crystal, symmetry, system, expt., theory, theoretical band gap [eV]
chalcopyrite CdSiAs2, -, -, band gap 1.6 eV, DFT-LDA, 0.40
KAuS(100), No. 63, 15.7 Å film, -, HSE06@PBE, 2.95